Simulation summary

[DFT (r2SCAN)] ordered CdS0.25Se0.25Te0.5 (I-42m): energy of formation = -0.65 eV/atom